[r2SCAN+rVV10] AlTaWO7 in #2: atomic volume = 12 A^3/atom
[r2SCAN+rVV10] MoNi3As3 in #25: atomic volume = 14 A^3/atom
[HSE] MnFeGa2Rh4O12 in #187: computed bandgap = 1.2 eV
[r²SCAN] FePd3Si2 in #11: incompressibility = 183 GPa
[r²SCAN] La6BiO12 in #148: E_f = -3.1 eV per atom
[r²SCAN] germanium nitride (Ge3N4) in #8, (001) surface: surface energy per unit area = 0.6 J/m^2
[r2SCAN+rVV10] InSiS in #164: atomic volume = 24 A^3/atom
[r²SCAN] Mn2Pd in #63: magnetic moment per atom = 0.0 μB per atom
[r2SCAN+U] CoGaGeO5 in #9: mass per unit volume = 6.34 g cm⁻³, E_hull (compound itself excluded from the hull) = 55 meV atom⁻¹
[r2SCAN+rVV10] IrSb2O5 in #9: magnetic moment per atom = 0.0 μB per atom
[r2SCAN+rVV10] CaAuAs(10-13) surface in #194: vacuum work function = 3.1 eV
[r²SCAN] iridium monoboride (IrB) in #187, (11-21) surface: surface energy per unit area = 1.9 J/m^2